DFT results

formula; symmetry; method; WF [eV]
tetragonal Sc3Se4 (100); I4/mmm; r2SCAN; 3.8